Relaxed structures from a DFT study of the reaction B2H6(g) → BH3* + BH3(g) (dissociative adsorption; one BH3 stays on the Ge atom) at the two atoms of one dimer (bare Ge and bare Sn) on otherwise H-covered Ge(001)-2×1

They can include metastable forms and reference structures, such as a clean host or a free molecule. Learned potentials proposed many of the starting structures, and made any amorphous part.

A slab (BGe111H49Sn), relaxed in r2SCAN+rVV10 with the first 64 atoms held:
162
Lattice="16.001 0 0 0 16.001 0 0 0 25" pbc="T T F"
H 2 0.829 6
H 6 0.829 6
H 10.001 0.829 6
H 14.001 0.829 6
H 2 3.171 6
H 6 3.171 6
H 10.001 3.171 6
H 14.001 3.171 6
H 2 4.829 6
H 6 4.829 6
H 10.001 4.829 6
H 14.001 4.829 6
H 2 7.171 6
H 6 7.171 6
H 10.001 7.171 6
H 14.001 7.171 6
H 2 8.83 6
H 6 8.83 6
H 10.001 8.83 6
H 14.001 8.83 6
H 2 11.172 6
H 6 11.172 6
H 10.001 11.172 6
H 14.001 11.172 6
H 2 12.83 6
H 6 12.83 6
H 10.001 12.83 6
H 14.001 12.83 6
H 2 15.172 6
H 6 15.172 6
H 10.001 15.172 6
H 14.001 15.172 6
Ge 2 2 7
Ge 6 2 7
Ge 10.001 2 7
Ge 14.001 2 7
Ge 2 6 7
Ge 6 6 7
Ge 10.001 6 7
Ge 14.001 6 7
Ge 2 10.001 7
Ge 6 10.001 7
Ge 10.001 10.001 7
Ge 14.001 10.001 7
Ge 2 14.001 7
Ge 6 14.001 7
Ge 10.001 14.001 7
Ge 14.001 14.001 7
Ge 0 2 8.414
Ge 4 2 8.414
Ge 8.001 2 8.414
Ge 12.001 2 8.414
Ge 0 6 8.414
Ge 4 6 8.414
Ge 8.001 6 8.414
Ge 12.001 6 8.414
Ge 0 10.001 8.414
Ge 4 10.001 8.414
Ge 8.001 10.001 8.414
Ge 12.001 10.001 8.414
Ge 0 14.001 8.414
Ge 4 14.001 8.414
Ge 8.001 14.001 8.414
Ge 12.001 14.001 8.414
Ge 4.029 0 9.821
Ge 7.964 0 9.819
Ge 12.029 0 9.823
Ge 15.969 0 9.822
Ge 4.033 4 9.821
Ge 7.963 3.998 9.816
Ge 12.033 3.999 9.819
Ge 15.976 3.999 9.819
Ge 4.039 8 9.826
Ge 7.976 8.001 9.837
Ge 12.023 8 9.829
Ge 15.97 8.001 9.829
Ge 4.033 12.001 9.821
Ge 7.963 12.003 9.816
Ge 12.032 12.002 9.819
Ge 15.976 12.003 9.819
Ge 1.999 0 11.15
Ge 9.993 0 11.144
Ge 2.003 4 11.15
Ge 9.995 3.993 11.134
Ge 2.003 12.001 11.15
Ge 9.995 12.008 11.134
Ge 2.004 8 11.151
Ge 10.006 8.001 11.185
Ge 5.996 0 11.317
Ge 14 0 11.318
Ge 5.999 4.003 11.32
Ge 14.006 3.989 11.31
Ge 6.004 8.001 11.336
Ge 13.991 8 11.327
Ge 5.999 11.998 11.32
Ge 14.006 12.012 11.31
Ge 1.999 2 12.513
Ge 9.991 1.999 12.503
Ge 2.008 6 12.513
Ge 9.987 5.973 12.527
Ge 2.008 10.001 12.513
Ge 9.987 10.029 12.527
Ge 1.999 14.001 12.513
Ge 9.991 14.002 12.503
Ge 5.995 2 12.776
Ge 14.002 1.997 12.784
Ge 6.016 5.992 12.795
Ge 14.025 5.985 12.774
Ge 6.016 10.009 12.796
Ge 14.025 10.016 12.774
Ge 5.995 14.001 12.776
Ge 14.002 14.004 12.784
Ge 0.119 2 14.074
Ge 3.881 2 14.071
Ge 8.11 2.001 14.064
Ge 11.874 1.972 14.059
Ge 11.912 5.84 14.063
Ge 0.13 5.997 14.076
Ge 3.89 6 14.074
Ge 8.121 6.024 14.116
Ge 0.13 10.005 14.076
Ge 3.89 10.001 14.073
Ge 8.121 9.977 14.116
Ge 11.911 10.161 14.063
Ge 0.119 14.001 14.074
Ge 3.881 14.001 14.071
Ge 8.11 14 14.064
Ge 11.874 14.029 14.059
Sn 11.002 8 15.186
Ge 0.754 0 15.335
Ge 3.249 0 15.332
Ge 8.739 0 15.326
Ge 11.233 0 15.328
Ge 0.758 3.997 15.338
Ge 3.252 4 15.335
Ge 8.725 3.991 15.349
Ge 0.754 8 15.334
Ge 3.25 8 15.333
Ge 0.758 12.004 15.338
Ge 3.252 12.001 15.335
Ge 8.725 12.011 15.349
Ge 11.216 3.914 15.365
Ge 11.216 12.087 15.365
Ge 8.347 8 15.572
H 0.217 -0.001 16.777
H 3.785 0.001 16.774
H 8.204 -0.001 16.768
H 11.78 0 16.766
H 11.787 3.942 16.791
H 0.218 3.999 16.778
H 3.787 3.996 16.777
H 8.203 3.956 16.794
H 0.214 8 16.775
H 3.782 8.001 16.776
H 0.218 12 16.778
H 3.787 12.006 16.777
H 8.203 12.044 16.795
H 11.786 12.061 16.792
H 10.971 8.001 17.134
B 9.654 8.001 17.316
H 9.481 6.954 17.87
H 9.48 9.048 17.869

A slab (BGe111H49Sn), relaxed in r2SCAN+rVV10 with the first 64 atoms held:
162
Lattice="16.001 0 0 0 16.001 0 0 0 25" pbc="T T F"
H 2 0.829 6
H 6 0.829 6
H 10.001 0.829 6
H 14.001 0.829 6
H 2 3.171 6
H 6 3.171 6
H 10.001 3.171 6
H 14.001 3.171 6
H 2 4.829 6
H 6 4.829 6
H 10.001 4.829 6
H 14.001 4.829 6
H 2 7.171 6
H 6 7.171 6
H 10.001 7.171 6
H 14.001 7.171 6
H 2 8.83 6
H 6 8.83 6
H 10.001 8.83 6
H 14.001 8.83 6
H 2 11.172 6
H 6 11.172 6
H 10.001 11.172 6
H 14.001 11.172 6
H 2 12.83 6
H 6 12.83 6
H 10.001 12.83 6
H 14.001 12.83 6
H 2 15.172 6
H 6 15.172 6
H 10.001 15.172 6
H 14.001 15.172 6
Ge 2 2 7
Ge 6 2 7
Ge 10.001 2 7
Ge 14.001 2 7
Ge 2 6 7
Ge 6 6 7
Ge 10.001 6 7
Ge 14.001 6 7
Ge 2 10.001 7
Ge 6 10.001 7
Ge 10.001 10.001 7
Ge 14.001 10.001 7
Ge 2 14.001 7
Ge 6 14.001 7
Ge 10.001 14.001 7
Ge 14.001 14.001 7
Ge 0 2 8.414
Ge 4 2 8.414
Ge 8.001 2 8.414
Ge 12.001 2 8.414
Ge 0 6 8.414
Ge 4 6 8.414
Ge 8.001 6 8.414
Ge 12.001 6 8.414
Ge 0 10.001 8.414
Ge 4 10.001 8.414
Ge 8.001 10.001 8.414
Ge 12.001 10.001 8.414
Ge 0 14.001 8.414
Ge 4 14.001 8.414
Ge 8.001 14.001 8.414
Ge 12.001 14.001 8.414
Ge 4.031 0 9.823
Ge 7.968 0 9.821
Ge 12.033 0 9.821
Ge 15.971 0 9.82
Ge 4.029 4 9.822
Ge 7.969 3.999 9.82
Ge 12.036 3.998 9.818
Ge 15.968 4 9.822
Ge 4.03 8 9.825
Ge 7.978 8.001 9.826
Ge 12.033 8 9.829
Ge 15.962 8.001 9.828
Ge 4.029 12.001 9.822
Ge 7.969 12.002 9.82
Ge 12.035 12.002 9.819
Ge 15.968 12.001 9.822
Ge 2 0 11.149
Ge 9.999 0 11.144
Ge 1.998 4 11.149
Ge 10.004 3.997 11.139
Ge 1.998 12.001 11.149
Ge 10.003 12.003 11.139
Ge 1.997 8.001 11.151
Ge 10.004 8 11.167
Ge 6.001 0 11.319
Ge 14.004 0 11.316
Ge 6 3.996 11.317
Ge 14.001 4.002 11.321
Ge 6.006 8.001 11.32
Ge 13.996 8 11.338
Ge 5.999 12.006 11.317
Ge 14.001 11.999 11.321
Ge 1.999 2 12.512
Ge 10.001 1.999 12.504
Ge 1.996 6 12.513
Ge 10.021 5.986 12.518
Ge 1.996 10.001 12.513
Ge 10.02 10.014 12.519
Ge 1.998 14.001 12.512
Ge 10.001 14.001 12.504
Ge 5.998 1.999 12.784
Ge 14.002 1.998 12.777
Ge 5.99 5.998 12.779
Ge 13.983 5.991 12.797
Ge 5.989 10.004 12.778
Ge 13.984 10.009 12.797
Ge 5.998 14.002 12.783
Ge 14.002 14.003 12.777
Ge 0.116 2 14.071
Ge 3.88 2 14.072
Ge 8.12 1.996 14.066
Ge 11.884 1.984 14.06
Ge 8.12 5.932 14.064
Ge 0.111 5.998 14.071
Ge 3.876 5.999 14.076
Ge 11.873 5.995 14.11
Ge 0.111 10.003 14.071
Ge 3.876 10.002 14.076
Ge 11.873 10.006 14.111
Ge 8.119 10.069 14.064
Ge 0.116 14.001 14.071
Ge 3.88 14.001 14.072
Ge 8.12 14.005 14.066
Ge 11.884 14.017 14.061
Ge 8.885 8.001 15.112
Ge 0.751 0 15.332
Ge 3.246 0 15.333
Ge 8.756 0 15.329
Ge 11.25 0 15.327
Ge 0.749 4 15.334
Ge 3.245 3.998 15.335
Ge 11.273 3.969 15.328
Ge 0.745 8.001 15.332
Ge 3.242 8.001 15.335
Ge 0.749 12.001 15.334
Ge 3.245 12.004 15.335
Ge 11.273 12.032 15.329
Ge 8.782 3.966 15.359
Ge 8.781 12.036 15.359
Sn 11.606 8.001 15.858
H 0.216 -0.001 16.775
H 3.783 0.001 16.775
H 8.216 0 16.769
H 11.789 0.001 16.767
H 0.215 3.997 16.776
H 3.783 3.999 16.777
H 8.221 3.978 16.79
H 11.8 3.959 16.774
H 0.212 8 16.775
H 3.778 8.001 16.777
H 8.324 8 16.757
H 0.215 12.003 16.776
H 3.783 12.003 16.777
H 8.221 12.022 16.79
H 11.799 12.044 16.774
B 9.569 8.001 17.219
H 9.657 6.952 17.781
H 9.656 9.051 17.78

A slab (B2Ge111H52Sn), relaxed in r2SCAN+rVV10 with the first 64 atoms held:
166
Lattice="16.001 0 0 0 16.001 0 0 0 27.5" pbc="T T F"
H 2 0.829 6
H 6 0.829 6
H 10.001 0.829 6
H 14.001 0.829 6
H 2 3.171 6
H 6 3.171 6
H 10.001 3.171 6
H 14.001 3.171 6
H 2 4.829 6
H 6 4.829 6
H 10.001 4.829 6
H 14.001 4.829 6
H 2 7.171 6
H 6 7.171 6
H 10.001 7.171 6
H 14.001 7.171 6
H 2 8.83 6
H 6 8.83 6
H 10.001 8.83 6
H 14.001 8.83 6
H 2 11.172 6
H 6 11.172 6
H 10.001 11.172 6
H 14.001 11.172 6
H 2 12.83 6
H 6 12.83 6
H 10.001 12.83 6
H 14.001 12.83 6
H 2 15.172 6
H 6 15.172 6
H 10.001 15.172 6
H 14.001 15.172 6
Ge 2 2 7
Ge 6 2 7
Ge 10.001 2 7
Ge 14.001 2 7
Ge 2 6 7
Ge 6 6 7
Ge 10.001 6 7
Ge 14.001 6 7
Ge 2 10.001 7
Ge 6 10.001 7
Ge 10.001 10.001 7
Ge 14.001 10.001 7
Ge 2 14.001 7
Ge 6 14.001 7
Ge 10.001 14.001 7
Ge 14.001 14.001 7
Ge 0 2 8.414
Ge 4 2 8.414
Ge 8.001 2 8.414
Ge 12.001 2 8.414
Ge 0 6 8.414
Ge 4 6 8.414
Ge 8.001 6 8.414
Ge 12.001 6 8.414
Ge 0 10.001 8.414
Ge 4 10.001 8.414
Ge 8.001 10.001 8.414
Ge 12.001 10.001 8.414
Ge 0 14.001 8.414
Ge 4 14.001 8.414
Ge 8.001 14.001 8.414
Ge 12.001 14.001 8.414
Ge 4.031 0 9.823
Ge 7.968 0 9.82
Ge 12.035 0 9.82
Ge 15.971 0 9.819
Ge 4.028 3.999 9.82
Ge 7.973 4.003 9.827
Ge 12.027 4.002 9.826
Ge 15.967 4 9.82
Ge 4.028 8 9.821
Ge 7.976 8 9.823
Ge 12.041 8 9.824
Ge 15.964 8 9.824
Ge 4.028 12.002 9.819
Ge 7.974 11.998 9.827
Ge 12.029 12 9.825
Ge 15.967 12.003 9.819
Ge 2 0 11.148
Ge 10 -0.001 11.14
Ge 1.998 4 11.147
Ge 1.997 8.001 11.147
Ge 1.997 12.003 11.145
Ge 10 4.011 11.167
Ge 10.008 8.001 11.151
Ge 10.002 11.991 11.166
Ge 6.001 -0.001 11.32
Ge 14.006 0 11.315
Ge 5.997 3.993 11.314
Ge 14.001 4.001 11.316
Ge 6.001 8.001 11.311
Ge 14.004 8.001 11.332
Ge 5.997 12.007 11.314
Ge 14.001 12 11.316
Ge 1.999 2.001 12.511
Ge 10.004 1.995 12.506
Ge 1.996 6 12.51
Ge 10.046 6.024 12.546
Ge 1.995 10.003 12.507
Ge 10.045 9.98 12.543
Ge 1.998 14.001 12.51
Ge 10.003 14.004 12.509
Ge 6 1.999 12.783
Ge 14 1.998 12.773
Ge 5.982 5.999 12.767
Ge 13.981 5.989 12.784
Ge 5.982 10.002 12.766
Ge 13.98 10.013 12.784
Ge 6 14.001 12.785
Ge 14 14.003 12.773
Ge 0.115 2 14.068
Ge 3.881 1.999 14.071
Ge 8.123 1.995 14.065
Ge 11.887 1.989 14.062
Ge 0.105 5.995 14.055
Ge 3.874 6.001 14.077
Ge 8.094 5.967 14.065
Ge 11.911 6.067 14.141
Ge 11.909 9.934 14.139
Ge 0.104 10.008 14.053
Ge 3.874 10.003 14.072
Ge 8.094 10.032 14.06
Ge 0.114 14.001 14.067
Ge 3.88 14.001 14.07
Ge 8.121 14.001 14.071
Ge 11.886 14.01 14.064
Ge 8.975 8.003 15.101
Ge 0.75 0 15.328
Ge 3.244 0 15.331
Ge 8.76 -0.001 15.333
Ge 11.256 0 15.328
Ge 0.746 4.004 15.328
Ge 3.242 3.998 15.333
Ge 8.796 3.984 15.325
Ge 11.292 4.002 15.299
Ge 0.723 8.002 15.309
Ge 3.214 8.006 15.325
Ge 0.746 11.998 15.326
Ge 3.241 12.004 15.331
Ge 8.793 12.008 15.329
Ge 11.29 11.996 15.301
Sn 11.577 8.001 16.002
H 0.215 -0.001 16.771
H 3.781 0 16.773
H 8.22 0.003 16.774
H 11.791 0.001 16.77
H 0.213 4.004 16.771
H 3.781 4.002 16.776
H 8.239 3.995 16.759
H 11.783 3.964 16.759
H 6.36 6.89 16.803
H 0.197 8.001 16.756
H 3.71 8.013 16.78
H 0.212 11.997 16.769
H 3.778 11.998 16.774
H 8.232 11.982 16.763
H 11.785 12.034 16.759
H 8.063 8.027 17.008
H 6.187 8.924 16.953
B 6.871 8.002 17.252
B 6.292 6.59 18.098
H 7.071 5.731 18.346
H 5.144 6.528 18.394
H 6.765 7.749 18.53

A slab (B2Ge111H52Sn), relaxed in r2SCAN+rVV10 with the first 64 atoms held:
166
Lattice="16.001 0 0 0 16.001 0 0 0 27.5" pbc="T T F"
H 2 0.829 6
H 6 0.829 6
H 10.001 0.829 6
H 14.001 0.829 6
H 2 3.171 6
H 6 3.171 6
H 10.001 3.171 6
H 14.001 3.171 6
H 2 4.829 6
H 6 4.829 6
H 10.001 4.829 6
H 14.001 4.829 6
H 2 7.171 6
H 6 7.171 6
H 10.001 7.171 6
H 14.001 7.171 6
H 2 8.83 6
H 6 8.83 6
H 10.001 8.83 6
H 14.001 8.83 6
H 2 11.172 6
H 6 11.172 6
H 10.001 11.172 6
H 14.001 11.172 6
H 2 12.83 6
H 6 12.83 6
H 10.001 12.83 6
H 14.001 12.83 6
H 2 15.172 6
H 6 15.172 6
H 10.001 15.172 6
H 14.001 15.172 6
Ge 2 2 7
Ge 6 2 7
Ge 10.001 2 7
Ge 14.001 2 7
Ge 2 6 7
Ge 6 6 7
Ge 10.001 6 7
Ge 14.001 6 7
Ge 2 10.001 7
Ge 6 10.001 7
Ge 10.001 10.001 7
Ge 14.001 10.001 7
Ge 2 14.001 7
Ge 6 14.001 7
Ge 10.001 14.001 7
Ge 14.001 14.001 7
Ge 0 2 8.414
Ge 4 2 8.414
Ge 8.001 2 8.414
Ge 12.001 2 8.414
Ge 0 6 8.414
Ge 4 6 8.414
Ge 8.001 6 8.414
Ge 12.001 6 8.414
Ge 0 10.001 8.414
Ge 4 10.001 8.414
Ge 8.001 10.001 8.414
Ge 12.001 10.001 8.414
Ge 0 14.001 8.414
Ge 4 14.001 8.414
Ge 8.001 14.001 8.414
Ge 12.001 14.001 8.414
Ge 4.031 0 9.823
Ge 7.967 0 9.82
Ge 12.034 0 9.82
Ge 15.971 0 9.819
Ge 4.028 3.999 9.82
Ge 7.971 4.004 9.827
Ge 12.029 4.002 9.824
Ge 15.968 4 9.82
Ge 4.027 8 9.821
Ge 7.976 8 9.824
Ge 12.042 8 9.822
Ge 15.965 8 9.824
Ge 4.028 12.001 9.821
Ge 7.972 11.998 9.828
Ge 12.029 11.999 9.825
Ge 15.968 12.002 9.82
Ge 1.999 -0.001 11.148
Ge 9.999 -0.001 11.14
Ge 1.998 4 11.148
Ge 1.998 8 11.149
Ge 10.01 8.004 11.149
Ge 1.998 12.001 11.147
Ge 10 4.008 11.164
Ge 10.001 11.993 11.166
Ge 6 -0.001 11.32
Ge 14.005 0 11.315
Ge 5.995 3.995 11.317
Ge 14.001 4 11.315
Ge 6 8.002 11.312
Ge 14.004 8.001 11.332
Ge 5.996 12.005 11.318
Ge 14.001 12.001 11.315
Ge 1.997 2 12.511
Ge 10.003 1.995 12.508
Ge 1.998 6 12.513
Ge 10.058 6.022 12.537
Ge 1.997 10.001 12.511
Ge 10.049 9.982 12.542
Ge 1.998 14 12.511
Ge 10.003 14.006 12.51
Ge 5.998 1.999 12.784
Ge 14 1.997 12.774
Ge 5.979 6.003 12.77
Ge 13.983 5.987 12.782
Ge 5.981 9.999 12.773
Ge 13.981 10.013 12.782
Ge 6 14.001 12.786
Ge 14 14.003 12.773
Ge 8.103 5.972 14.05
Ge 0.114 1.999 14.069
Ge 3.879 1.998 14.071
Ge 8.12 1.995 14.067
Ge 11.886 1.989 14.064
Ge 0.104 5.994 14.055
Ge 3.873 6.002 14.086
Ge 11.914 6.066 14.14
Ge 11.912 9.936 14.139
Ge 0.102 10.007 14.054
Ge 3.871 9.998 14.082
Ge 8.1 10.032 14.06
Ge 0.114 14.001 14.068
Ge 3.879 14.001 14.072
Ge 8.121 14.003 14.071
Ge 11.887 14.011 14.064
Ge 9 8.005 15.092
Ge 0.748 -0.001 15.33
Ge 3.243 -0.001 15.333
Ge 8.76 0 15.335
Ge 11.255 0 15.329
Ge 0.744 4.003 15.328
Ge 3.239 3.995 15.335
Ge 8.795 3.99 15.317
Ge 11.292 4.003 15.301
Ge 0.712 8.001 15.311
Ge 3.2 8.001 15.335
Ge 0.743 11.998 15.327
Ge 3.239 12.003 15.334
Ge 8.794 12.011 15.328
Ge 11.291 11.999 15.302
Sn 11.594 8 16.004
H 6.103 8.083 16.253
H 0.214 -0.001 16.773
H 3.78 0.001 16.775
H 8.22 0.002 16.777
H 11.79 0.001 16.772
H 0.209 4.003 16.771
H 3.775 3.991 16.778
H 8.226 4.018 16.752
H 11.78 3.967 16.761
H 0.18 8 16.755
H 3.685 8.003 16.794
H 0.208 11.996 16.77
H 3.774 12.003 16.777
H 8.236 11.988 16.763
H 11.787 12.036 16.759
H 6.834 6.283 16.915
B 6.878 7.584 16.998
H 8.043 7.94 17.006
H 5.289 6.032 18.21
B 6.424 6.38 18.174
H 6.444 7.702 18.23
H 7.261 5.943 18.891

A slab (B2Ge111H52Sn), relaxed in r2SCAN+rVV10 with the first 64 atoms held:
166
Lattice="16.001 0 0 0 16.001 0 0 0 27.5" pbc="T T F"
H 2 0.829 6
H 6 0.829 6
H 10.001 0.829 6
H 14.001 0.829 6
H 2 3.171 6
H 6 3.171 6
H 10.001 3.171 6
H 14.001 3.171 6
H 2 4.829 6
H 6 4.829 6
H 10.001 4.829 6
H 14.001 4.829 6
H 2 7.171 6
H 6 7.171 6
H 10.001 7.171 6
H 14.001 7.171 6
H 2 8.83 6
H 6 8.83 6
H 10.001 8.83 6
H 14.001 8.83 6
H 2 11.172 6
H 6 11.172 6
H 10.001 11.172 6
H 14.001 11.172 6
H 2 12.83 6
H 6 12.83 6
H 10.001 12.83 6
H 14.001 12.83 6
H 2 15.172 6
H 6 15.172 6
H 10.001 15.172 6
H 14.001 15.172 6
Ge 2 2 7
Ge 6 2 7
Ge 10.001 2 7
Ge 14.001 2 7
Ge 2 6 7
Ge 6 6 7
Ge 10.001 6 7
Ge 14.001 6 7
Ge 2 10.001 7
Ge 6 10.001 7
Ge 10.001 10.001 7
Ge 14.001 10.001 7
Ge 2 14.001 7
Ge 6 14.001 7
Ge 10.001 14.001 7
Ge 14.001 14.001 7
Ge 0 2 8.414
Ge 4 2 8.414
Ge 8.001 2 8.414
Ge 12.001 2 8.414
Ge 0 6 8.414
Ge 4 6 8.414
Ge 8.001 6 8.414
Ge 12.001 6 8.414
Ge 0 10.001 8.414
Ge 4 10.001 8.414
Ge 8.001 10.001 8.414
Ge 12.001 10.001 8.414
Ge 0 14.001 8.414
Ge 4 14.001 8.414
Ge 8.001 14.001 8.414
Ge 12.001 14.001 8.414
Ge 4.031 0 9.822
Ge 7.968 0 9.82
Ge 12.036 -0.001 9.819
Ge 15.972 0 9.819
Ge 4.027 3.999 9.82
Ge 7.972 4.003 9.827
Ge 12.029 4.003 9.827
Ge 15.967 4 9.821
Ge 4.027 8 9.82
Ge 7.976 8 9.824
Ge 12.041 8 9.825
Ge 15.964 8.001 9.824
Ge 4.026 12.002 9.819
Ge 7.973 11.998 9.827
Ge 12.029 11.999 9.826
Ge 15.966 12.002 9.821
Ge 2 0.001 11.149
Ge 1.998 4.001 11.148
Ge 1.997 8.001 11.148
Ge 1.997 12.003 11.146
Ge 10.001 15.998 11.138
Ge 9.999 4.01 11.168
Ge 10.008 8 11.153
Ge 10.001 11.991 11.166
Ge 6 -0.001 11.319
Ge 14.007 -0.001 11.315
Ge 5.996 3.994 11.314
Ge 14.001 4.003 11.32
Ge 6 7.999 11.311
Ge 14.004 8.001 11.334
Ge 5.995 12.009 11.311
Ge 14.001 11.998 11.319
Ge 1.999 2.001 12.512
Ge 10.007 1.992 12.504
Ge 1.998 6.001 12.512
Ge 10.051 6.021 12.548
Ge 1.995 10.002 12.509
Ge 10.049 9.98 12.542
Ge 1.998 14.002 12.511
Ge 10.003 14.005 12.509
Ge 5.998 1.999 12.781
Ge 14.003 1.997 12.773
Ge 5.98 5.999 12.768
Ge 13.984 5.992 12.79
Ge 5.978 10.003 12.761
Ge 13.981 10.01 12.789
Ge 6 14.002 12.784
Ge 14.001 14.003 12.775
Ge 8.091 10.038 14.049
Ge 0.116 2.001 14.07
Ge 3.881 2 14.072
Ge 8.123 1.988 14.059
Ge 11.889 1.985 14.061
Ge 0.109 5.999 14.061
Ge 3.876 6.002 14.08
Ge 8.091 5.968 14.064
Ge 11.911 6.07 14.146
Ge 11.907 9.932 14.146
Ge 0.107 10.006 14.059
Ge 3.874 10.004 14.072
Ge 0.115 14.002 14.069
Ge 3.881 14.003 14.07
Ge 8.121 14.002 14.069
Ge 11.886 14.009 14.064
Ge 8.968 8.01 15.094
Ge 0.751 0.001 15.33
Ge 3.246 0 15.332
Ge 0.748 4.004 15.33
Ge 3.244 3.998 15.335
Ge 8.802 3.977 15.313
Ge 11.298 3.999 15.297
Ge 0.733 8.003 15.318
Ge 3.225 8.006 15.33
Ge 0.747 11.999 15.328
Ge 3.243 12.005 15.331
Ge 8.791 12.009 15.326
Ge 11.288 11.998 15.302
Ge 8.76 15.999 15.334
Ge 11.256 15.999 15.329
Sn 11.564 8.001 16.015
H 0.217 0 16.773
H 3.783 0.001 16.774
H 8.219 0.004 16.774
H 11.79 0.001 16.771
H 0.215 4.002 16.773
H 3.783 4.001 16.777
H 8.248 3.975 16.753
H 11.781 3.959 16.759
H 6.088 7.03 16.824
H 0.205 8.003 16.764
H 3.739 8.014 16.781
H 7.809 8.187 16.848
H 0.214 11.998 16.771
H 3.781 12.001 16.773
H 8.231 11.985 16.76
H 11.781 12.038 16.761
B 7.142 7.278 17.307
H 7.857 6.194 17.411
H 7.02 7.54 18.584
B 7.785 6.467 18.708
H 8.856 6.793 19.102
H 7.139 5.612 19.217

A slab (BGe111H49Sn), relaxed in r2SCAN+rVV10 with the first 64 atoms held:
162
Lattice="16.001 0 0 0 16.001 0 0 0 27.5" pbc="T T F"
H 2 0.829 6
H 6 0.829 6
H 10.001 0.829 6
H 14.001 0.829 6
H 2 3.171 6
H 6 3.171 6
H 10.001 3.171 6
H 14.001 3.171 6
H 2 4.829 6
H 6 4.829 6
H 10.001 4.829 6
H 14.001 4.829 6
H 2 7.171 6
H 6 7.171 6
H 10.001 7.171 6
H 14.001 7.171 6
H 2 8.83 6
H 6 8.83 6
H 10.001 8.83 6
H 14.001 8.83 6
H 2 11.172 6
H 6 11.172 6
H 10.001 11.172 6
H 14.001 11.172 6
H 2 12.83 6
H 6 12.83 6
H 10.001 12.83 6
H 14.001 12.83 6
H 2 15.172 6
H 6 15.172 6
H 10.001 15.172 6
H 14.001 15.172 6
Ge 2 2 7
Ge 6 2 7
Ge 10.001 2 7
Ge 14.001 2 7
Ge 2 6 7
Ge 6 6 7
Ge 10.001 6 7
Ge 14.001 6 7
Ge 2 10.001 7
Ge 6 10.001 7
Ge 10.001 10.001 7
Ge 14.001 10.001 7
Ge 2 14.001 7
Ge 6 14.001 7
Ge 10.001 14.001 7
Ge 14.001 14.001 7
Ge 0 2 8.414
Ge 4 2 8.414
Ge 8.001 2 8.414
Ge 12.001 2 8.414
Ge 0 6 8.414
Ge 4 6 8.414
Ge 8.001 6 8.414
Ge 12.001 6 8.414
Ge 0 10.001 8.414
Ge 4 10.001 8.414
Ge 8.001 10.001 8.414
Ge 12.001 10.001 8.414
Ge 0 14.001 8.414
Ge 4 14.001 8.414
Ge 8.001 14.001 8.414
Ge 12.001 14.001 8.414
Ge 4.028 0 9.821
Ge 7.961 0 9.819
Ge 12.031 0 9.822
Ge 15.97 0 9.822
Ge 4.032 3.998 9.819
Ge 7.968 4.005 9.829
Ge 12.028 4.002 9.826
Ge 15.978 3.998 9.817
Ge 4.034 8 9.821
Ge 7.963 8.001 9.829
Ge 12.032 8 9.822
Ge 15.974 8.001 9.823
Ge 4.032 12.002 9.819
Ge 7.969 11.997 9.829
Ge 12.028 11.999 9.826
Ge 15.979 12.004 9.816
Ge 1.998 0 11.15
Ge 9.992 0 11.138
Ge 2.004 4 11.149
Ge 2.004 12.001 11.149
Ge 10.002 4.006 11.167
Ge 2.004 8 11.15
Ge 10.005 8.001 11.153
Ge 10 11.996 11.166
Ge 5.993 0 11.318
Ge 14.001 0 11.318
Ge 5.993 4.001 11.319
Ge 14.009 3.984 11.304
Ge 5.993 8.001 11.331
Ge 13.999 8 11.317
Ge 5.993 12 11.32
Ge 14.009 12.018 11.304
Ge 1.999 2 12.512
Ge 9.99 1.992 12.51
Ge 2.009 6 12.512
Ge 9.973 6.022 12.549
Ge 2.009 10.001 12.512
Ge 9.972 9.98 12.548
Ge 1.999 14.001 12.512
Ge 9.99 14.009 12.51
Ge 5.993 2 12.778
Ge 14.002 1.996 12.784
Ge 5.995 5.992 12.785
Ge 14.034 5.983 12.754
Ge 5.995 10.01 12.785
Ge 14.034 10.018 12.754
Ge 5.993 14.002 12.778
Ge 14.002 14.005 12.784
Ge 0.119 2 14.073
Ge 3.879 2.002 14.073
Ge 8.107 2.003 14.068
Ge 11.875 1.974 14.061
Ge 11.947 5.885 14.068
Ge 0.127 5.995 14.067
Ge 3.882 6.006 14.081
Ge 8.081 6.054 14.116
Ge 8.082 9.946 14.119
Ge 0.128 10.007 14.067
Ge 3.882 9.996 14.079
Ge 11.946 10.118 14.067
Ge 0.119 14.001 14.073
Ge 3.879 13.999 14.073
Ge 8.107 13.999 14.069
Ge 11.875 14.028 14.061
Sn 10.961 8.002 15.209
Ge 0.753 0 15.334
Ge 3.248 0.001 15.333
Ge 8.738 0 15.332
Ge 11.232 0 15.335
Ge 11.208 3.939 15.332
Ge 0.756 3.998 15.335
Ge 3.252 4.003 15.337
Ge 8.713 4.013 15.328
Ge 0.744 8 15.321
Ge 3.238 8.001 15.346
Ge 0.756 12.003 15.335
Ge 3.252 11.999 15.337
Ge 8.714 11.988 15.329
Ge 11.209 12.063 15.332
Ge 8.29 7.999 15.644
H 0.215 0 16.775
H 3.782 0.001 16.775
H 8.205 0 16.774
H 11.778 0.001 16.773
H 0.21 4.004 16.773
H 3.787 4 16.778
H 8.211 3.975 16.778
H 11.776 3.969 16.76
H 0.189 8 16.756
H 3.733 8.004 16.795
H 0.21 11.996 16.773
H 3.788 12.001 16.777
H 8.212 12.025 16.78
H 11.777 12.034 16.76
H 6.151 7.954 16.968
B 7.266 7.988 17.452
H 7.602 6.972 18.006
H 7.55 9.029 17.989
